{"compound": "LiNiF3", "space_group": "R-3", "method": "PBEsol+DMFT", "largest lasting moment of a d shell in the paramagnet [μB]": 1.931, "largest instantaneous moment of a d shell [μB]": 1.948}
{"compound": "Zn4Al3InN4O4", "space_group": "No. 1", "method": "N12-SX", "median energy of the optical transitions [eV]": 10.02}
{"compound": "MgCdZn2Te4", "space_group": "I-4", "system": "neutral Mg vacancy, 40-atom cell", "method": "hybrid DFT (HSE06)", "remark": "doubtful: the k-mesh, or the interpolation on it, may be too coarse", "theoretical widest gap near the Fermi level [eV]": 2.036}
{"compound": "Ir2PdSn4 (10-11)", "space_group": "No. 166", "system": "10.8 Å thick", "method": "vdW-DF", "remark": "doubtful: it includes the strain energy of another functional's geometry", "surface energy [J/m2]": 0.90}
{"compound": "GeS2", "space_group": "No. 137", "system": "In atom occupying a Ge lattice site (In_Ge), 1 out of 18", "method": "HSE06+D3(BJ)", "remark": "doubtful: the k-mesh, or the interpolation on it, may be too coarse", "theoretical widest gap near the Fermi level [eV]": 1.999, "experiment": "undoped GeS2 (phase not stated): band gap 3.4 eV"}
{"compound": "Ti2Ir9Ni", "space_group": "No. 123", "method": "DFT (PBEsol)", "density of states within about 0.4 eV of the Fermi level [states/eV per atom]": 0.933}
{"compound": "In4Au3SnBi", "space_group": "No. 156", "system": "Ga atom occupying an In lattice site (Ga_In) (site 4 of 4), 1 out of 16", "method": "hybrid DFT (HSE06)", "density of states within about 0.4 eV of the Fermi level [states/eV per atom]": 0.311}
{"compound": "ZrCu2Zn (110)", "space_group": "No. 225", "system": "6.5 Å thick", "method": "r2SCAN+D3(BJ)", "theoretical band gap [eV]": 0.00}
{"compound": "MnBSi (010)", "space_group": "No. 11", "system": "7.1 Å thick", "method": "DFT (PBEsol)", "density of states within about 0.2 eV of the Fermi level [states/eV per atom]": 0.514, "spin polarisation near the Fermi level [%]": -0.50, "largest spin moment on one atom [μB]": 1.531}
{"compound": "TiTaNi2Si2 (010)", "space_group": "No. 38", "system": "7.9 Å thick", "method": "DFT (r2SCAN)", "mean distance to the nearest neighbour [Å]": 2.411, "distance between the film's outermost nuclei [Å]": 6.190, "shortest distance between two atoms [Å]": 2.294}
{"compound": "YZrBi", "space_group": "P4/nmm", "system": "(100) surface, 6.5 Å film", "method": "DFT (r2SCAN)", "work function [eV]": 3.68}
{"compound": "MnAuAg (100)", "space_group": "No. 107", "system": "6.6 Å thick", "method": "DFT (r2SCAN)", "work function [eV]": 4.09}